Calculations on FeIr4ZnGa2 (space group P4/mmm) with r2SCAN+rVV10 yield a density of states within about 0.4 eV of the Fermi level of 0.201 states/eV per atom, a spin polarisation near the Fermi level of 13.62 % and a largest spin moment on one atom of 3.442 μB.
With PET-OMAD-S (machine-learned potential), we obtain for Y₃Au₂Zn (space group No. 123) a shear modulus (Hill average) of 33.56 GPa, a Young's modulus (Hill average) of 87.92 GPa, an elastic constant C11 of 113.3 GPa, an elastic constant C12 of 61.70 GPa, an elastic constant C13 of 58.84 GPa and an elastic constant C33 of 108.4 GPa.
Calculations on the (100) facet of CsCuF₃ (space group No. 127) (film 9.7 angstroms in thickness) with r2SCAN+rVV10 yield a net magnetic moment of 0.2 μB/atom.
With PBEsol, we obtain for the neutral F vacancy (V_F) (site 3 of 4) in InNH₅OF₄ (space group No. 2) (24-site supercell, all Δμ = 0 relative to the elemental phases) a formation energy of 4.9 eV.
With r2SCAN, we obtain for the (110) surface of Zr2NbPd (space group P4/mmm) (7.1 Å film) a work function of 4.1 eV.
Calculations on the (11-20) surface of LaCrAs2 (space group R-3m) (4.0 Å film) with HSE06 yield a net magnetic moment of 0.8 μB/atom.
With MACE-MPA-0 (machine-learned potential), we obtain for the (101) surface of IrNi5Zn4 (space group P4/mmm) (10.4 Å film) a surface energy of 1.8 J/m2.
With r2SCAN, we obtain for the (11-20) surface of La6Co2Pd (space group P-31m) (7.0 Å film) a density of states within about 0.2 eV of the Fermi level of 1.049 states/eV per atom.
Calculations on the (010) facet of VAu (space group No. 11) (film 8.2 angstroms in thickness) with rMGGAC yield a work function of 4.0 eV.
Calculations on the neutral Cu vacancy (V_Cu) in KCuHfS₃ (space group No. 63) (36 atoms per supercell) with r2SCAN (remark: doubtful: the moment doesn't fit the electron count, so bands are partly filled on this k-mesh) yield a net spin moment of the cell of 0.609 μB and a largest spin moment on one atom of 0.070 μB.
With HSE06, we obtain for the (010) facet of CsHIF₇ (space group No. 2) (film 15.5 angstroms in thickness) a calculated band gap of 6.5 eV.
Calculations on the (100) facet of Ag₂In₂Sn (space group No. 127) (film 8.2 angstroms in thickness) with PBEsol (remark: doubtful) yield a density of states within about 0.2 eV of the Fermi level of 0.443 states/eV per atom.